MgMo4Ir5 (space group P4/mmm) / DFT (PBEsol) / theoretical band gap 0.00 eV